| Crystal | Case | Theory | Remark | EB(C 1s) (adsorbate-free surface E_vac = 0, calibrated to one experimental line) [eV] |
|---|---|---|---|---|
| a-SiO2 with OH coverage of 4.1 nm⁻² | C atom (in C4H11OSi; bonded to 2 H, O and C) of the adsorbed product of the step O-H* + SiMe3(OEt) → O-SiMe2(OEt)* + CH4, adsorbed at a surface density of 0.69 × 10¹⁴ per cm² | PBEsol ΔSCF on r²SCAN+rVV10 geometries | its lab check passed, but had no case like this; one small patch, and a learned potential made the glass; the surface is metastable, as it has a lower form; the product may have lower forms | 291.99 |